{"formula": "Mo2SeS3", "case": "sheet", "xc": "DFT (PBE)", "remark": "doubtful", "ionization potential [eV]": 5.56}
{"formula": "Ge2BiSb3Te8", "case": "sheet, +1.5% biaxial strain in its plane", "xc": "r2SCAN meta-GGA", "remark": "doubtful", "ionization potential [eV]": 4.77}
{"formula": "AgP2BiSe6", "case": "sheet, +3% biaxial strain in its plane", "xc": "revPBE+D3(BJ)", "ionization potential [eV]": 5.62}
{"formula": "BiInSe3", "case": "sheet", "xc": "HSE06@PBE", "ionization potential [eV]": 6.04}
{"formula": "ScAsSe2Te", "case": "two-dimensional (2D) nanosheet", "xc": "HSE06 hybrid DFT", "remark": "doubtful", "ionization potential [eV]": 4.81}
{"formula": "GaIn2Sb3Se9", "case": "two-dimensional (2D) nanosheet", "xc": "DFT-LDA", "remark": "doubtful", "ionization potential [eV]": 5.22}
{"formula": "ZrTe2I2", "case": "two-dimensional (2D) nanosheet, in the ThTe2I2 lattice", "xc": "HSE06 hybrid DFT", "ionization potential [eV]": 5.81}
{"formula": "tungsten telluride (WTe2)", "case": "two-dimensional (2D) nanosheet", "xc": "HSE06@PBE", "ionization potential [eV]": 4.80}
{"formula": "HfS2", "case": "sheet", "xc": "r2SCAN meta-GGA", "ionization potential [eV]": 6.73}
{"formula": "Sb2Se2Te", "case": "two-dimensional (2D) nanosheet, isotropic in-plane strain of +4.5%", "xc": "rev-vdW-DF2", "remark": "doubtful", "ionization potential [eV]": 4.57}
{"formula": "GaInS2", "case": "two-dimensional (2D) nanosheet", "xc": "DFT (PBEsol)", "ionization potential [eV]": 6.38}
{"formula": "Mo3WSSe7", "case": "two-dimensional (2D) nanosheet, isotropic in-plane strain of +1%", "xc": "LAK", "remark": "doubtful", "ionization potential [eV]": 5.69}
{"formula": "phosphorus (P)", "case": "two-dimensional (2D) nanosheet", "xc": "DFT (PBEsol)", "ionization potential [eV]": 6.18}
{"formula": "HfZrS4", "case": "sheet, +3% uniaxial strain in its plane, at right angles to a shortest lattice vector", "xc": "DFT (PBE)", "ionization potential [eV]": 6.43}
{"formula": "SnBiScSe4", "case": "sheet", "xc": "DFT (PBE)", "remark": "doubtful", "ionization potential [eV]": 6.06}
{"formula": "GeSb2Te4", "case": "sheet, +0.5% uniaxial strain in its plane, at right angles to a shortest lattice vector", "xc": "rSCAN", "remark": "doubtful", "ionization potential [eV]": 4.74}
{"formula": "ZrSSe", "case": "two-dimensional (2D) nanosheet", "xc": "MS2", "ionization potential [eV]": 6.21}
{"formula": "GeBi2Se2Te2", "case": "sheet, -1% uniaxial strain in its plane, at right angles to a shortest lattice vector", "xc": "r2SCAN meta-GGA", "remark": "doubtful", "ionization potential [eV]": 4.51}
{"formula": "TiHfS6", "case": "two-dimensional (2D) nanosheet, isotropic in-plane strain of +2%", "xc": "r2SCAN meta-GGA", "remark": "doubtful", "ionization potential [eV]": 6.13}
{"formula": "antimony sulfide (Sb2S3)", "case": "two-dimensional (2D) nanosheet, isotropic in-plane strain of +1.5%", "xc": "HSE06@PBE", "ionization potential [eV]": 5.74}
{"formula": "GeSb2Se4", "case": "sheet, -2% biaxial strain in its plane", "xc": "rev-vdW-DF2", "remark": "doubtful", "ionization potential [eV]": 5.66}
{"formula": "cadmium(II) iodide (CdI2)", "case": "two-dimensional (2D) nanosheet, isotropic in-plane strain of -0.8%", "xc": "MS2", "ionization potential [eV]": 6.50}
{"formula": "Sb3InSe2Te4", "case": "two-dimensional (2D) nanosheet", "xc": "DFT (PBE)", "remark": "doubtful", "ionization potential [eV]": 4.95}
{"formula": "tungsten diselenide (WSe2)", "case": "two-dimensional (2D) nanosheet, isotropic in-plane strain of +1%", "xc": "DFT (PBEsol)", "ionization potential [eV]": 5.19}
{"formula": "tellurium monoiodide (TeI)", "case": "two-dimensional (2D) nanosheet", "xc": "HSE06@PBE", "ionization potential [eV]": 5.83}
{"formula": "tin diiodide (SnI2)", "case": "two-dimensional (2D) nanosheet", "xc": "DFT (PBEsol)", "ionization potential [eV]": 5.81}
{"formula": "PtSSe", "case": "two-dimensional (2D) nanosheet, isotropic in-plane strain of -3%", "xc": "BLYP", "ionization potential [eV]": 5.54}
{"formula": "ZnHgBr4", "case": "two-dimensional (2D) nanosheet", "xc": "HSE06@PBE", "ionization potential [eV]": 7.49}
{"formula": "germanium monosulfide (GeS)", "case": "two-dimensional (2D) nanosheet", "xc": "DFT (PBE)", "ionization potential [eV]": 5.12}
{"formula": "GeBiSbTe4", "case": "two-dimensional (2D) nanosheet", "xc": "HSE06@PBE", "remark": "doubtful", "ionization potential [eV]": 5.28}
{"formula": "NiClI", "case": "sheet, +1% biaxial strain in its plane", "xc": "DFT (PBEsol)", "remark": "doubtful", "ionization potential [eV]": 5.94}
{"formula": "GeBi2Te4", "case": "two-dimensional (2D) nanosheet, isotropic in-plane strain of -1%", "xc": "HSEsol", "remark": "doubtful", "ionization potential [eV]": 5.40}